{"formula": "Nb2V4C3P3", "sg": "C2/c", "xc": "r²SCAN", "mean Bader basin volume (Nb) [Å³]": 11.5, "mean Bader basin volume (V) [Å³]": 8.6, "mean Bader basin volume (C) [Å³]": 11.3, "mean Bader basin volume (P) [Å³]": 17.4}